Simulation summary

- ZnSiN2 [I-42d], +1.2% biaxial strain in the (001) plane: DD-RSH-CAM calculated lowest direct band-gap energy E_dir 5.456 eV
- Ir4P4Te3S [R3], +1.5% biaxial strain in the (0001) plane: HSE06 calculated lowest direct band-gap energy E_dir 2.177 eV, E(ε) − E(0) 7.606 meV atom⁻¹, mean biaxial stress (tension positive) 4.513 GPa
- Ag₂TeI₄ [I4/m], (100) in-plane biaxial strain of +1.6%, no out-of-plane cell relaxation: SOGGA11-X calculated lowest direct band-gap energy E_dir 4.054 eV
- Sc₂InAl₃N₆ [P3̄m1], biaxial ε_∥ = +1.6%, (0001) plane: HSE06 calculated lowest direct band-gap energy E_dir 3.355 eV, E(ε) − E(0) 8.707 meV atom⁻¹, mean biaxial stress (tension positive) 8.755 GPa
- BaCdH₂O₂F₂ [Pm]: r²SCAN+D3(BJ)-ATM calculated lowest direct band-gap energy E_dir 3.813 eV
- K2TeO4 [I-42m]: HSE06 calculated lowest direct band-gap energy E_dir 4.936 eV
- PtSnSeS2 [C2/m], -2.25% biaxial strain in the (010) plane: HISS calculated lowest direct band-gap energy E_dir 2.368 eV
- PbNb₂O₆ [C2/m], (001) in-plane biaxial strain of +3%, no out-of-plane cell relaxation: ωB97X calculated lowest direct band-gap energy E_dir 9.185 eV
- CuAgGa₂Br₈ [C2], under an applied pressure of 1.5 GPa: B3PW91 calculated lowest direct band-gap energy E_dir 3.728 eV
- KNaAu₂S₂ [Amm2]: GW (G₀W₀@HSE06) calculated lowest direct band-gap energy E_dir 3.476 eV
- Rb₂TaNbO₆ [Amm2]: HSE06 calculated lowest direct band-gap energy E_dir 3.736 eV
- In₄P₃Sb [Amm2], biaxial ε_∥ = -0.75%, (100) plane: TPSSh calculated lowest direct band-gap energy E_dir 0.354 eV
- Cu₂SnBr₆ [R3̄], under an applied pressure of 8 GPa: HSE06+D3 calculated lowest direct band-gap energy E_dir 1.871 eV
- MgCd2Zn2Te5 [I-4m2]: HSE06 calculated lowest direct band-gap energy E_dir 2.049 eV
- In₄AlN₅ [I4̄m2]: B3LYP calculated lowest direct band-gap energy E_dir 1.468 eV
- thortveitite (Sc₂Si₂O₇) [C2/m], under an applied pressure of 3 GPa: AM05 calculated lowest direct band-gap energy E_dir 4.577 eV